Crystal  System  Theory  Remark  a-axis soft-mode frequency [cm-1]  Soft-mode frequency (E ∥ b) [cm-1]  Soft-mode frequency along the c axis [cm-1]  Fraction of the a-axis ionic permittivity due to the soft mode  Soft-mode fraction of the ionic dielectric constant along b  Soft-mode fraction of the ionic dielectric tensor component ε$_{ion}$,cc
Zr- and O-deficient SrZrO$_3$ perovskite (1 V_Zr and 2 V_O in 8 formula units)  lowest arrangement found, stress-free, space group P1, pseudocubic axes a ≤ b ≤ c  LDA  the same calculation in r2SCAN+rVV10 missed its lab check; the perovskite cell is partly reconstructed  234  226  212  0.10  0.12  0.09
perovskite SrZrO3 with 2 Nd for Sr and 1 Sr vacancy in 8 formula units  lowest arrangement found, stress-free, space group Pm, pseudocubic axes a ≤ b ≤ c  LDA  the same calculation in r2SCAN+rVV10 missed its lab check  93  196  198  0.18  0.11  0.14
(Sc, Sb) co-doped anatase TiO$_2$ (1 Sc_Ti + 1 Sb_Ti in 16 f.u.)  lowest arrangement found, stress-free, space group Pm, the ideal anatase cell's axes a ≤ b  PBEsol  the same calculation in r2SCAN+rVV10 missed its lab check; the cell is polar, so this may be a frozen ferroelectric's response  53  235  310  0.26  0.51  0.30
rock-salt MgO with 2 Al on Mg sites and 2 N on O sites in a 16-formula-unit supercell  lowest arrangement found, stress-free, space group Fmmm, pseudocubic axes a ≤ b ≤ c  PBEsol  the same calculation in r2SCAN+rVV10 missed its lab check  208  208  224  0.21  0.21  0.11